First-principles data

Q: What does GGA-PBEsol give for tetragonal ordered Mg$_{0.5}$Cd$_{0.25}$Zn$_{0.25}$O [P4mm] (+1.6% uniaxial strain along [110], other dimensions held)?
A: The average nearest-neighbor distance ⟨d$_{NN}$⟩ is 2.096 Å, the shortest bond length from O to its first coordination sphere is 2.035 Å and the longest O–neighbour distance in the first coordination sphere is 2.395 Å.